| Formula | System | Method | Remark | Result |
|---|---|---|---|---|
| clean TiN(100) | ordered monolayer of the phosphonic acid C12H11O3P (R-PO(OH)2 → RPO3H* + ½ H2, R = biphenyl-4-yl) | rev-vdW-DF2 | not checked against measurements; a small difference, which magnifies errors | reaction energy per added molecule (on going from 3.20 to 3.74 per nm², negative if favourable) -4.7 eV; reaction energy per added molecule (on going from 3.74 to 4.48 per nm², negative if favourable) -2.8 eV |
| bare (0001)-oriented ruthenium surface | ordered monolayer of the phosphonic acid C6H7O3P (R-PO(OH)2 → RPO3H* + ½ H2, R = phenyl) | r²SCAN+rVV10 on rev-vdW-DF2 geometries | not checked against measurements; a small difference, which magnifies errors | reaction energy per added molecule (on going from 3.17 to 3.97 per nm², negative if favourable) -3.4 eV; reaction energy per added molecule (on going from 3.97 to 4.54 per nm², negative if favourable) -2.9 eV |